| Crystal | Space group | Case | Functional | Remark | Result | measured |
|---|---|---|---|---|---|---|
| SrAg2SiS3Se | P1, #1 | - | HSE06 | - | calculated band gap 1.57 eV | - |
| CoNiAl2 | Fm-3m, #225 | - | HSE06 | - | energy of formation -0.70 eV per atom | - |
| B1 HgS | - | - | LDA | - | energy of formation -0.18 eV per atom | HgS (cinnabar (red), P3121): formation enthalpy = -13.9 kcal/mol |
| Sc5InN6 | P4/mmm, #123 | - | PET-MAD-S 1.6 (machine-learned potential) | - | energy of formation -1.84 eV per atom | - |
| TiCo | Pm-3m | - | LDA | not the ground state | density of states within about 0.2 eV of the Fermi level 1.326 states/eV per atom; mean Fermi velocity 3.258 10⁵ m/s; largest spin moment on one atom 0.000 μB | - |
| WReSeS3 | - | 2D sheet | SOGGA | - | density of states within about 0.2 eV of the Fermi level 0.434 states/eV per atom | - |
| cubic double perovskite Ba2UZnO6 | - | +3% (001) biaxial strain | EV93 | - | mean electronic relative permittivity 4.621; long-wavelength refractive index (mean over directions) 2.150 | - |
| Ta2W7 | P-3m1, #164 | - | BEEF-vdW | - | density of states within about 0.2 eV of the Fermi level 0.344 states/eV per atom | - |
| Nb5W2 | R-3m, #166 | - | HSE06 | - | energy of formation -0.02 eV per atom | - |
| In3PSb2 | P4/mmm, #123 | - | MACE-MPA-0 (machine-learned potential) | - | volume 25.4 Å³ per atom | - |
| Ta2GaC MAX phase | P63/mmc | +2% biaxial strain in the (0001) plane | BLYP | - | density of states within about 0.2 eV of the Fermi level 0.472 states/eV per atom; energy relative to the unstrained cell 9.462 meV/atom; mean in-plane stress, positive in tension 4.718 GPa | - |
| ordered Ba0.25Ca0.75S | Cmmm, #65 | - | HSE06 | - | calculated smallest direct gap 3.242 eV; shear modulus (Hill average) 35.38 GPa; Young's modulus (Hill average) 87.27 GPa; Poisson's ratio (Hill average) 0.233; longitudinal speed of sound in a polycrystal 5.703 km/s; transverse speed of sound in a polycrystal 3.364 km/s | - |